A Zn atom (neighbours O at 1.80, 1.92 and 2.01 Å; nearest metal Ga at 3.08 Å; 2.19 Å from the defect) at an O vacancy with one H 3.7 Å away (charge 0; as H on metal; the missing O was bonded to 2 In and 1 Ga; the metals nearest to the vacant site are In at 2.0 Å, Zn at 2.2 Å, Zn at 2.6 Å, Zn at 2.7 Å and Ga at 2.9 Å) in a-InGaZnO4 model prepared by cooling at 270 K/ps was studied in LAK on r²SCAN geometries (remark: not checked against measurements; a learned potential made the glass; it may ionize in a larger cell; the isotropic part lacks core polarization), where its ⁶⁷Zn Fermi contact coupling constant equals -6.8 MHz, its smallest-magnitude ⁶⁷Zn A-tensor principal component equals -3.2 MHz, its ⁶⁷Zn hyperfine tensor eigenvalue of second-largest magnitude equals -7.4 MHz and its principal ⁶⁷Zn HFCC (largest in magnitude) equals -9.7 MHz.